Cd1 F1 O2 Sb1 in #11, uniaxially strained by +2% along [010], zero transverse strain / rev-vdW-DF2 / hole mass (harmonic mean over directions) 1.012 m_e / energy relative to the unstrained cell 2.413 meV/atom / uniaxial stress, positive in tension 2.778 GPa
C1 Li1 N1 in #62, [001]–[010] shear strain: +1.2% / HSE06 (remark: doubtful) / hole mass (harmonic mean over directions) 4.559 m_e